Computed values

Within r2SCAN, orthorhombic Zr3CuAs [Cmcm] (remark: doubtful: it relaxed to a cell whose proportions differ from the given one's by over 8%; without LO-TO splitting) is found to have a top optical phonon of 311 cm⁻¹.
Within PBEsol, orthorhombic KHg2PSe4 [I222] (remark: without LO-TO splitting) is found to have a top optical phonon of 406 cm⁻¹.
CsRbO8BrCl [R3m] was studied in MACE-MPA-0+D3(BJ) (machine-learned potential) (remark: without LO-TO splitting), where its top optical phonon equals 1019 cm⁻¹.
trigonal Pt3CuAl2 [P3m1] was studied in MACE-MPA-0 (machine-learned potential) (remark: without LO-TO splitting), where its top optical phonon equals 360 cm⁻¹.